Within PBE0-D3(BJ)//ωB97X-D3(BJ), the reactant complex of the gas-phase reaction Ru(cyclo[CHCHCHCHN])(EtCp) + Si(OH)4 → Ru(OSi(OH)3)(EtCp) + cyclo[CHCHCHCHNH] (singlet; second reactant: a molecular model of a silanol, in a model with no Si-H; surface modeled: silica) (remark: not checked against measurements) is found to have an enthalpy relative to the separated reactants at 298 K of -52.2 kJ/mol. the gas-phase reaction SiHMe(OEt)2 + HF → SiHMeF(OEt) + EtOH was studied in CCSD(T)//PBE0-D3(BJ) (remark: not checked against measurements), where its ΔH_298K for the reaction equals -39.1 kJ/mol. Within rev-vdW-DF2, the decomposition of adsorbed SiI2OC(CH3)(CHC(CH3)(O)) to adsorbed acetylacetonate and adsorbed SiI2 on the silicon-terminated (011) face of RhSi in the MnP structure (indexed with b < a < c) (acac: acetylacetonate) (remark: not checked against measurements) is found to have an energy of reaction with all species adsorbed separately of 0.44 eV. gaseous TiF(OH)⁻ (anion of: fluoro(hydroxo)titanium) was studied in ωB97M-V//ωB97X-D3(BJ), where its spin multiplicity of the lowest electronic state equals 2. Within transition-state theory on r2SCAN+rVV10, HfCl4 adsorbed on a full inhibitor layer of aniline (bound by aniline + OH* → C6H6N* + H2O; 2.7 per nm²), less one molecule per cell, on amorphous MoO3 with 4.1 OH per nm² (a model of molybdenum's native oxide) (1.46 nm² cell, gas at 10 Pa) (remark: not checked against measurements; one patch of a glass that a learned potential made; with estimated vibrations) is found to have a log10 of the equilibrium fractional coverage of the molecular (non-dissociated) precursor state at 250 °C, ignoring its reactions of -0.6. GaN (gallium mononitride) (P63mc) (hexagonal wurtzite, compressive loading parallel to [2-1-10], cell otherwise free to deform) was studied in r2SCAN meta-GGA (remark: past the first instability in r2SCAN), where its d(Ga–N) of the most stretched bond at compressive strain ε_c = 16% equals 1.915 angstrom, its d(Ga–N) of the most stretched bond at compressive strain ε_c = 18% equals 1.910 angstrom, its d(Ga–N) of the most stretched bond at compressive strain ε_c = 20% equals 1.906 angstrom, its d(Ga–N) of the most stretched bond at compressive strain ε_c = 22% equals 1.900 angstrom, its d(Ga–N) of the most stretched bond at compressive strain ε_c = 24% equals 1.897 angstrom and its d(Ga–N) of the most stretched bond at compressive strain ε_c = 26% equals 1.896 angstrom. gaseous Al(vinyl)3 (name: trivinylaluminium) was studied in ωB97M-V//ωB97X-D3(BJ) (remark: not checked against measurements), where its ionisation energy (vertical) equals 9.88 eV, its adiabatic ionization energy (AIE) equals 8.91 eV, its adiabatic electron affinity equals 0.13 eV and its first VDE of the corresponding monoanion equals 0.74 eV. the aqueous cleavage of the Si-O bond of Si(OSiH3)2(OH)-OSiH3 (a cluster model of SiO2) by HF (3 further explicit waters, etchant at 1 mol/L, associative path) was studied in ωB97M-V/C-PCM//B3LYP-D4 (remark: this method missed its lab check), where its activation free energy at 25 °C (largest rise from the reactants or any earlier minimum) equals 67.3 kJ/mol and its log10(k_Eyring/s⁻¹) per bond at 25 °C with 1 mol/L etchant equals 1.0. Cu(111)-adsorbed SiH3N(C(CH3)(NCH3))(CH3) was studied in RPBE//rev-vdW-DF2 (remark: the same calculation in rev-vdW-DF2 missed its lab check; some starts fell apart, so it may be short-lived), where its E_ad (negative = bound) equals 0.81 eV and its energy of formation from CH4(g), NH3(g), SiH4(g) and H2(g) equals 6.08 eV. the gas-phase dissociative ionization e⁻ + Hf(NMe2)2(NEtMe) → Hf(NMe2)2⁺ + NEtMe + 2 e⁻ was studied in r2SCAN-D4//ωB97X-D3(BJ) (remark: not checked against measurements), where its thermodynamic threshold energy at 0 K equals 9.33 eV. Within CCSD(T)//PBE0-D3(BJ), the gas-phase reaction TaCl4(OEt) → TaCl4(OH) + C2H4 (remark: not checked against measurements) is found to have a one-step enthalpic barrier at 298 K of 195.0 kJ/mol. Within r2SCAN meta-GGA, B at an interstitial site (B_i) in AlN (aluminium nitride) is found to have a Q_Bader(B), q = -3 of -2.18 e. The ligand transfer Cl* + Zn(C2H5)2 → C2H5* + ZnCl(C2H5), which hands C2H5 to a top Hf atom (originally bonded to 4 O and 3 Cl) on chlorinated m-HfO2(-111), Cl areal density 9.2 × 10¹⁴ cm⁻² (surface unit cell of 1.31 nm²) was studied in ωB97M-V//r2SCAN+rVV10 (remark: not checked against measurements; includes the strain of a crowded layer), where its adsorption energy E_ads prior to reaction, with negative values for exothermic adsorption equals -0.62 eV. Within r2SCAN meta-GGA, a Ga atom (neighbours O at 1.87, 1.87, 1.88 and 1.91 Å; nearest metal Ga at 2.91 Å; 5.19 Å from the defect) at interstitial H (charge 0; as a hydroxyl; nearest metals Ga at 2.2 Å, Ga at 2.6 Å, Ga at 2.7 Å, Ga at 2.7 Å and Ga at 2.7 Å) in amorphous Ga2O3 (remark: not checked against measurements; a learned potential made the glass; this method's Ga and In couplings were 30 to 70% too small in two measured radicals; the isotropic part lacks core polarization; this form is never the stable one in HSE06) is found to have an isotropic average Tr(A)/3 of the ⁶⁹Ga hyperfine tensor of 50.4 MHz, a ⁶⁹Ga hyperfine tensor principal component with the smallest absolute value of 48.9 MHz, a principal value of A(⁶⁹Ga) with the second-largest magnitude of 49.3 MHz and a principal ⁶⁹Ga hyperfine coupling constant of largest magnitude of 53.0 MHz. The reaction O-H* + SiMe3(NMe2) → O-SiMe3* + HNMe2 (first ligand exchange) on wurtzite-phase ZnO(0001) ALD starting surface with 5.6 bridging hydroxyls (OH) per nm² (surface cell area 1.08 nm²) was studied in rev-vdW-DF2//r2SCAN+rVV10 (remark: r2SCAN+rVV10 missed its lab check on barriers; a higher saddle may lie on the way; the polar slab has an unscreened field), where its apparent activation energy (TS relative to the separated reactants) equals 0.21 eV and its reverse barrier from the adsorbed products equals 1.50 eV. Within harmonic transition-state theory on RPBE//rev-vdW-DF2, the reaction of a surface-bound acac ligand with one O adatom yielding surface-bound CH3C(O)CHC(CH2)O and OH on the (211) face of Rh (acac: acetylacetonate) (remark: a lower path, on which other bonds change too, may exist; the barrier may be too low, as DFT didn't follow the whole path) is found to have a base-10 logarithm of the per-site forward rate constant in s⁻¹ at 200 °C and unit coverages of -0.2, a base-10 logarithm of the per-site forward rate constant in s⁻¹ at 300 °C and unit coverages of 1.8, a base-10 logarithm of the per-site forward rate constant in s⁻¹ at 400 °C and unit coverages of 3.2 and a log10 of the backward rate constant in site⁻¹ s⁻¹ at 300 °C and unit coverages of 1.8. gaseous Nb(NtBu)Cl2⁻ (triplet, anion of: (tert-butylimido)dichloroniobium) was studied in r2SCAN-D4//ωB97X-D3(BJ) (remark: the singlet is spin-contaminated, so the true gap may differ much; a ground state's spin is unsure), where its singlet–triplet splitting ΔE_ST (singlet minus triplet, no ZPE) equals 0.08 eV. Si at the W(001)/TiN(001) coincidence interface (0.80 nm² of interface per solute atom, surface cell ratio 8:9, relative rotation 45°, residual TiN strain -0.2% / -0.2%) was studied in r2SCAN meta-GGA (remark: this method missed its lab check; an idealized interface, with no sites tried inside the TiN), where its solute-induced change in the work of separation per solute atom in the Rice-Wang model, solute on the TiN side after fracture (negative = embrittling) equals 2.23 eV and its change in work of separation per unit area, solute on the TiN fracture surface equals 0.44 J m-2. Within r2SCAN+rVV10, a single SnSe2 sheet placed on a single polar sheet of CuInP2Se6 (√3×√3/1×1 supercell, twist angle 30°, polar layer strained to match, its polarization pointing away from SnSe2, which is on its Cu-free side) (remark: not checked against measurements) is found to have a binding energy between the layers of 15.41 meV/Å², an interlayer spacing d (between the facing atomic planes) of 3.190 angstrom, a change in electrostatic potential from the vacuum below to the vacuum above of -0.452 V and an electron transfer to SnSe2 from the polar layer of 3.10 ×10¹² cm⁻². A full inhibitor layer of butanoic acid (bound by nPrCOOH + OH* → C4H7O2* + H2O) on amorphous Al2O3 with 7.2×10¹⁴ OH/cm² (4.5 molecules per nm² in a 1.11 nm² surface cell) was studied in r2SCAN+rVV10 (remark: one patch of a glass that a learned potential made; the slab has a lower form), where its HOMO level of the slab relative to vacuum equals -5.46 eV and its conduction band minimum of the slab relative to vacuum equals -1.36 eV. Within r2SCAN on HSE06 geometries, C on O's site in MgO (Fm-3m) (charge +3, spin 1/2, about Cs symmetry, nucleus: O with 6 Mg at 1.99 to 2.15 Å, 3.94 Å from the atom with the most spin, mean of 2 alike) (remark: this charge is never the stable one; in a test radical the isotropic part was over 25% off the all-electron value) is found to have a ¹⁷O Fermi contact term of -1.15 MHz and a ¹⁷O dipolar hyperfine coupling T (A∥ = a_iso + 2T) of -0.49 MHz. Within scalar-relativistic LDA, a two-atom system of uncharged Li and Y in free space (lowest-energy state found, with respect to the isolated atoms) (remark: not checked against measurements) is found to have a pair interaction energy at an interatomic distance of 1.4 Å of 5.921 eV, a pair interaction energy at an interatomic distance of 1.5 Å of 3.946 eV, a pair interaction energy at an interatomic distance of 1.6 Å of 2.645 eV, a pair interaction energy at an interatomic distance of 1.8 Å of 1.125 eV, a pair interaction energy at an interatomic distance of 2 Å of 0.258 eV and a pair interaction energy at an interatomic distance of 2.2 Å of -0.280 eV. Within ωB97X-D3(BJ), gaseous AuCl(PF3) (name: chloro(trifluorophosphine)gold) is found to have an Au Hirshfeld charge of 0.21 e, a Cl Hirshfeld charge of -0.36 e and a Hirshfeld charge on coordinated phosphorus trifluoride of 0.15 e. Ga-site Be (Be_Ga) in ZnInGaO4 (IGZO) (R3m) was studied in DD-RSH-CAM (remark: the carriers may be the host's own; a charge may not be stable; the host's gap may be too wide; this method missed its lab check), where its ε(+/0) − E_v equals 1.76 eV and its E_c − ε(+/0) equals 2.70 eV. gaseous Al2(dmae)2(Me)4 in the saturated vapor over solid Al2(dmae)2(Me)4 (molecular crystal, space group Pccn, 4 formula units per primitive cell, hypothetical packing copied from the In analogue) was studied in PBE0-D4//rev-vdW-DF2 (remark: the same calculation in rev-vdW-DF2 missed its lab check on differences between like compounds; melting and decomposition are ignored; this method overstates metal-organics' vapor pressures, on average over tenfold), where its mole fraction in the saturated vapor at a total pressure of 1 Torr equals 1. A top Mg atom (originally bonded to 5 Cl) carrying 2 CH3 (the surface has 2 Cl fewer) on (10-14) facet of MgCl2 (surface unit cell of 1.56 nm²) was studied in r2SCAN+rVV10, where its Bader net atomic charge (NAC) of Mg equals 1.72 e, its summed ligand Bader charge equals -1.67 e, its displacement of the Mg atom toward the vacuum equals -0.10 angstrom, its minimum bond length of the Mg atom to the surface equals 2.41 angstrom and its remaining surface coordination of the Mg atom, ligands excluded equals 3. Within CCSD(T)//ωB97X-D3(BJ), the gas-phase dissociative ionization e⁻ + SiH3(StBu) → SiH3 + StBu⁺ (rearranged) + 2 e⁻ (remark: not checked against measurements) is found to have a thermodynamic threshold energy at 0 K of 10.05 eV. One CH4 molecule in Si40C44H60 model of a-SiC:H at 42 at% H (guest stationary in the most stable position of one cell, its centre 2.69 Å from the nearest atom of the empty glass, nearest guest–host pair H–H at 2.19 Å) was studied in r2SCAN+rVV10 (remark: the glass is a bond-switching model), where its 13th highest harmonic frequency of the guest (host atoms fixed) equals 100 cm^-1 and its 14th highest harmonic frequency of the guest (host atoms fixed) equals 70 cm^-1. Within RPBE, a single Zn adatom on the Co(0001) surface is found to have a d_min(adatom–Co) at the lowest-energy adsorption site of 2.51 angstrom, a vertical distance above the outermost atom of the clean surface, at the minimum-energy site of 2.05 angstrom, a net Bader charge at the lowest-energy adsorption site of 0.16 e, an abs(m_s) of the adatom from Hirshfeld partitioning, lowest-energy adsorption site of 0.03 Bohr magnetons and a ΔE_hcp-fcc of 0.025 eV. Within PBEsol ΔSCF on r2SCAN+rVV10 geometries, an N atom (in C2H6N; bonded to 2 C, and to Si of the surface) of the adsorbed product of the step Si-H* + HfCp(NMe2)3 → Si-NMe2* + HfH(C5H5)(NMe2)2 on H–Si(100)(2×1) with one Si–H bond per dimer atom (adsorbate coverage of 0.85 per nm²) (remark: not checked against measurements; the product may have lower forms) is found to have a nitrogen 1s binding energy relative to that of N bonded to 2 C and one Hf in cyclopentadienyl tris(dimethylamino)hafnium vapour of -0.21 eV. CH adsorbed on the Al/Sc termination of Al3Sc(111) was studied in RPBE//rev-vdW-DF2 (remark: the same calculation in rev-vdW-DF2 missed its lab check), where its formation energy relative to CH4(g) and H2(g) equals 1.73 eV. a Si dangling bond (backed by two Si and one O) with added H near the interface of SiO2 on Si(001) (model 3) (0.8 Å from interface 2 on the Si side) was studied in r2SCAN meta-GGA (remark: one site in one model; this method missed its lab check), where its Si–H bond length in charge state 0 equals 1.465 angstrom, its harmonic Si-H stretch wavenumber, charge state 0 equals 2341 cm^-1, its anharmonically corrected Si-H stretching frequency, q = 0 equals 2284 cm^-1, its harmonic Si–²H stretching frequency, charge state 0 equals 1684 cm^-1 and its anharmonic Si-D LVM wavenumber, q = 0 equals 1654 cm^-1.